| Compound | Symmetry | System | Functional | Remark | Result | experiment |
|---|---|---|---|---|---|---|
| CoRuCaSi2 | #119 | - | HSE06 | - | density of electronic states g(E) within roughly 0.4 eV on either side of the Fermi level 0.362 states/eV per atom | - |
| Hg3MgTe4 | #160 | - | HSE06 | doubtful: it includes the strain energy of another functional's geometry | ΔEf -0.47 eV per atom | - |
| BaCuF6 | R-3m | - | LDA | doubtful: the run may have ended in a false, metastable or unconverged electronic or spin state | magnetization M 0.00 μ_B/atom | - |
| GaInIr2 | #123 | (110) facet, 6.3 Å thick | HSE12s+SOC | - | computed electronic band gap 0.00 eV | - |
| InPdZr6 | #139 | - | PET-OMat-S (machine-learned potential) | - | second-order elastic constant C44 59.93 GPa; Poisson's ratio (Voigt–Reuss–Hill average) 0.347; polycrystalline longitudinal sound velocity 4.352 km/s; transverse elastic wave velocity in the polycrystal 2.104 km/s; Debye temperature from elastic wave velocities 251.9 K | - |
| Sc2Ti2Sn2O | I4/mmm | neutral N interstitial, 35-atom cell, from the pure elements | r²SCAN+D3(BJ)-ATM | - | energy of formation -1.41 eV | - |
| IrSc6Sb2 | #189 | (10-10) facet, 6.6 Å thick | PBEsol | - | surface energy per unit area 1.18 J/m² | - |
| Ti2ZrGeO8 | #35 | (100) facet, 9.7 Å thick | r2SCAN | - | surface energy per unit area 0.97 J/m² | - |
| AuPtCa2 | #38 | neutral Pt on the Au site (Pt_Au), pure-element reservoirs, 24-atom supercell | LDA | doubtful: it includes the strain energy of another functional's geometry | energy of formation -0.10 eV | - |
| 8H-ZnS | - | - | PBEsol+U | - | computed largest energy gap near the Fermi level 2.561 eV; computed energy gap between occupied and unoccupied states 2.561 eV | band gap 3.83 eV (8H) |
| Sr3B2O6 | #167 | Si incorporated on the B sublattice (Si_B), site fraction 1/8 | HSE06 | - | computed largest energy gap near the Fermi level 2.887 eV; computed energy gap between occupied and unoccupied states 2.300 eV; total spin magnetic moment of the cell 1 μ_B; maximum local spin moment 0.094 μ_B | - |
| PtNiCu6 | C2/m | (010) surface, 9.1 Å film | WC | doubtful: it includes the strain energy of another functional's geometry | surface energy per unit area 2.19 J/m² | - |
| Ni6Ge2Si | #189 | - | HSE12s | - | density of electronic states g(E) within roughly 0.2 eV on either side of the Fermi level 0.231 states/eV per atom | - |
| OsFe2ZrB2 | #65 | - | PBEsol | doubtful: the cell and its end members may not have kept one structure | energy of mixing ΔE_mix (reference states: ZrFe3B2 and ZrOs3B2, both in space group P6/mmm) -8.043 meV/atom | - |
| Sc2SiSe | R-3m | - | PBEsol | - | ΔEf -1.22 eV per atom | - |
| MnTi4Se8 | #166 | Pb incorporated on the Ti sublattice (Pb_Ti) (site 2 of 2), site fraction 1/16 | HSE06 | doubtful | total spin magnetic moment of the cell 26 μ_B | - |
| HgCd3Te4 | #38 | In incorporated on the Hg sublattice (In_Hg), site fraction 1/4 | HSE06 | - | computed largest energy gap near the Fermi level 0.813 eV; computed energy gap between occupied and unoccupied states 0.000 eV | Cd0.75Hg0.25Te (alloy, F-43m): optical gap 1.03 eV (film, electrodeposited, annealed at 300 C, optical absorption) |
| InCuLa | #189 | (10-10) facet, 6.4 Å thick | BEEF-vdW | - | density of electronic states g(E) within roughly 0.2 eV on either side of the Fermi level 1.035 states/eV per atom | - |
| SrBa2Ge6 | #71 | (100) facet, 4.7 Å thick | HSE06 | doubtful: this k-mesh is coarse for a metal | electron affinity χ 2.10 eV | - |
| SnCdO3 | #62 | (100) facet, 11.2 Å thick | OFR2 | - | IP 6.21 eV | - |
| La8P3NS3 | #166 | Se incorporated on the P sublattice (Se_P), site fraction 1/6 | r²SCAN+SOC | doubtful: it includes the strain energy of another functional's geometry | substitution energy E_sub -0.82 eV | - |
| IrCs3O4 | #139 | S incorporated on the O sublattice (S_O), site fraction 1/16 | PBEsol | - | substitution energy E_sub 1.85 eV | - |
| TaW2S4Se2 | Cm | - | LDA | doubtful: it includes the strain energy of another functional's geometry | ΔEf -0.98 eV per atom | - |
| MgS | P63mc | - | r2SCAN | - | lattice parameter a 4.004 Å; c lattice constant 19.51 Å; D_calc 2.073 g/cm^3; mean nearest-neighbor separation 2.447 Å; min. internuclear distance 2.444 Å | MgS (cubic, Fm-3m): density 2.68 g/cm³ (298 K) |